{"formula": "Ag3 Cu2", "sg": "R-3m", "xc": "r2SCAN", "cell length a [Å]": 2.804, "c lattice constant [Å]": 66.59}
{"formula": "Zr4Nb4Ni", "sg": "I4/mmm", "xc": "AM05", "computed band gap [eV]": 0.00}
{"formula": "Au1 F12 Sb2", "sg": "P-1", "case": "neutral fluorine-site vacancy (V_F) (site 3 of 6), cell size N_atoms = 30", "xc": "r²SCAN+D3(BJ)", "remark": "doubtful: a missing or small moment may come from starting with too little spin, or none", "electronic DOS in a window of about ±0.4 eV centered on the Fermi energy [states/eV per atom]": 0.192}
{"formula": "Pt3 Ti2 Zn1", "sg": "C2/m", "xc": "SOGGA", "net magnetic moment μ [μ_B/atom]": 0.09}
{"formula": "La6 Ni1 Sn2", "sg": "Fm-3m", "case": "(111)-oriented surface, 11.7 Å thick film", "xc": "SG4", "electronic DOS in a window of about ±0.2 eV centered on the Fermi energy [states/eV per atom]": 1.414}
{"formula": "CdGaNO", "sg": "Pca21", "case": "(010) surface, 13.8 Å film", "xc": "HSE06", "mean nearest-neighbor separation [Å]": 1.979, "separation of the film's two opposite outermost atomic planes [Å]": 11.76, "shortest interatomic distance [Å]": 1.902}
{"formula": "scandium sesquisulfide (Sc2S3)", "sg": "P-3m1", "xc": "rMS-RPBEl", "hole effective mass (harmonic mean over directions) [m₀]": 0.928}
{"formula": "ordered PtSe1.6Te0.4", "sg": "P3m1", "case": "neutral platinum on the tellurium site (Pt_Te) (site 1 of 2), supercell size: 45 atoms, reference: pure elements", "xc": "rVV10", "remark": "doubtful", "E_f [eV]": 0.89}
{"formula": "Al2 Ir2 Mn1 Ni1 Zr2", "sg": "P-4m2", "case": "neutral iridium-site vacancy (V_Ir) (site 1 of 2), cell size N_atoms = 32", "xc": "PBEsol", "electronic DOS in a window of about ±0.4 eV centered on the Fermi energy [states/eV per atom]": 0.692, "degree of spin polarisation around EF [%]": -23.66, "total spin magnetic moment of the cell [μ_B]": 1.827, "largest local spin magnetic moment μ_spin [μ_B]": 0.530}
{"formula": "N1 Zr3", "sg": "R-3c", "case": "neutral boron interstitial (B_i), cell size N_atoms = 32", "xc": "r2SCAN", "electronic DOS in a window of about ±0.4 eV centered on the Fermi energy [states/eV per atom]": 0.697}
{"formula": "Au6AgIn2Sb", "sg": "Cm", "xc": "r²SCAN-L", "electronic DOS in a window of about ±0.4 eV centered on the Fermi energy [states/eV per atom]": 0.297}
{"formula": "BaLaAgS3", "sg": "C2/m", "xc": "WC", "computed largest eigenvalue gap in the neighborhood of the Fermi level [eV]": 1.115, "computed HOMO-LUMO gap [eV]": 1.115}